Simulation summary

formula & space group & system & lab value & theory & remark & result \\
\hline
TaGe & I4₁md & - & - & r²SCAN & - & calculated band gap 0.00 eV \\
Y₃Pd₄ & R-3 & +3% axial strain in the [0001] direction & - & MEAM (force field) & - & volume 20.5 Å³ per atom \\
HfVN₂ & P-6m2 & - & - & r²SCAN+SOC & - & density of states within about 0.2 eV of the Fermi level 0.664 states/eV per atom; mean Fermi velocity 3.594 10⁵ m/s \\
MnTe & Cmcm & - & MnTe (hexagonal, P63/mmc): density = 6 g/cm³ (298 K) & GGA-PBEsol & doubtful & density 6.978 g/cm³; mean distance to the nearest neighbour 2.774 Å; lattice constant a 3.970 Å; lattice constant c 5.967 Å; mean distance from the Mn site to its 8 nearest neighbours 2.846 Å \\
CdHg₂Te₃ & C2 & - & - & rev-vdW-DF2 & - & volume 32.1 Å³ per atom \\
PdNi3Si4 & Pm & -1% uniaxial strain along [100] & - & GFN1-xTB (tight binding) & doubtful: it relaxed to a cell whose proportions differ from the given one's by over 8% & volume 14.4 Å³ per atom \\
In₂O & Pn-3m & - & - & revTPSS & - & density of states within about 0.2 eV of the Fermi level 0.511 states/eV per atom \\
Ga₄NPAs₂ & Pmm2 & - & - & PBE+D3(BJ) & - & volume 19.8 Å³ per atom \\